CaOCl (space group C2/m), sheet, 1 layer
functional: HSE06+D3
IP: 8.44 eV

CaLa4Te5 (space group I4/mmm), neutral La-on-Te antisite (next to 4 Ca and 2 La), 50-atom cell, from the pure elements
functional: HSE06
remark: doubtful: it includes the strain energy of another functional's geometry
ΔEf: 6.31 eV

Zr3O (10-10) (space group R-3c), 8.1 Å thick
functional: PBEsol
electron work function: 3.16 eV

Ni5Fe2Cr (space group I4/mmm)
functional: MEAM (force field)
second-order elastic constant C44: 103.0 GPa
VRH Poisson's ratio: 0.310
polycrystalline P-wave velocity: 5.903 km/s
vt (polycrystal): 3.099 km/s
Debye temperature from elastic wave velocities: 459.4 K

Rh7Pt (space group Fm-3m), Ag substituting for Pt, 1 in 4
functional: r2SCAN
unit cell dimension a: 7.644 Å
mean dopant–neighbour distance over the 12 closest atoms: 2.731 Å
lattice volume change on a per-atom basis: 0.346 %

Nb2TaHfC4 (11-20) (space group R3m), 4.8 Å thick
functional: HSE06
remark: doubtful: it includes the strain energy of another functional's geometry
surface energy γ: 3.72 J/m²

Na3NbSe4 (space group I-43m), (001) surface, 18.4 Å film
functional: HSE06
calculated electronic band gap: 2.15 eV

MoW3Se3Te5 (space group P3m1), scandium-for-tungsten substitution (Sc_W) (next to 6 Se), 1/9 substitution
functional: r2SCAN+rVV10
substitution energy: -1.92 eV

PuK2Cl6 (space group C2/m)
functional: PET-OMat-S (machine-learned potential)
E_form: -2.09 eV per atom

K2Te3 (space group Pnma), Bi substituting for Te (6-fold site), 1 in 24
functional: MS1
remark: doubtful: it includes the strain energy of another functional's geometry
substitution energy: 0.59 eV

HfTa5Mo4 (space group P4/mmm), (110) surface, 4.5 Å film
functional: HSE12
remark: doubtful
DOS within ~0.2 eV of EF: 0.789 states/eV per atom

rocksalt magnesium selenide (space group Fm-3m), phosphorus-for-magnesium substitution (P_Mg), 1/16 substitution
functional: optB88-vdW
M_tot per cell: 1 μ_B
maximum local spin moment: 0.546 μ_B

MgRuIrGe (space group F-43m), Li substituting for Mg, 1 in 8
functional: r2SCAN
remark: doubtful
substitution energy: 0.27 eV

Ni2AuSn4 (space group R-3m), V substituting for Sn (10-fold site), 1 in 16
functional: r2SCAN
unit cell dimension a: 4.217 Å
unit-cell parameter c: 26.48 Å
mean dopant–neighbour distance over the 10 closest atoms: 2.827 Å
lattice volume change on a per-atom basis: -1.356 %

Ti2C (space group I41/amd)
functional: LDA
DOS within ~0.4 eV of EF: 0.538 states/eV per atom

Bi2MnS4 (space group P-1), aluminum-for-manganese substitution (Al_Mn) (site 2 of 2), 1/4 substitution
functional: LDA
remark: not the ground state; doubtful: the moment doesn't fit the electron count, so bands are partly filled on this k-mesh
M_tot per cell: 14.62 μ_B
maximum local spin moment: 4.612 μ_B

CaTaIr (space group P4/nmm), (101) surface, 11.2 Å film
functional: r2SCAN
surface energy γ: 1.65 J/m²

Sr2B2S5 (space group P1), K substituting for Sr (8-fold site), 1 in 8
functional: HSE06
unit cell dimension a: 5.758 Å
unit-cell edge length b: 6.150 Å
unit-cell parameter c: 7.873 Å
mean dopant–neighbour distance over the 8 closest atoms: 3.209 Å
lattice volume change on a per-atom basis: 0.412 %

LaGeI (space group P-3m1), two-dimensional crystal, 1 layer thick
functional: r2SCAN+D3(BJ)-ATM+SOC
cleavage energy Ecl: 0.16 J/m²

Sr3BaSb4O14 (space group Amm2)
functional: AM05
remark: doubtful: it includes the strain energy of another functional's geometry
E_form: -1.90 eV per atom

Au2Y2Sr2SeS5 (space group Pm)
functional: HSE06
Se–neighbour distance averaged over the 5 closest atoms: 2.942 Å
S–neighbour distance averaged over the 5 closest atoms: 2.837 Å

Ga8RhSc2 (space group Cmmm), neutral gallium vacancy defect (Vac_Ga) (site 3 of 3), simulation box of 33 atoms
functional: LDA
DOS within ~0.4 eV of EF: 0.368 states/eV per atom

Sc2InGaO6 (space group R-3)
functional: PBEsol
mean atomic volume: 12.1 Å³/atom

pyrite-type GeN2 (110), 9.9 Å thick
functional: r2SCAN
avg. NN distance rNN: 1.589 Å
vertical distance between the film's topmost and bottommost nuclei: 9.632 Å
minimum nearest-neighbour distance: 1.236 Å